First-principles data

| Formula | Method | Mean atomic volume [Å3/atom] |
|---|---|---|
| 4H-S2Sn | r²SCAN+rVV10 | 23.0 |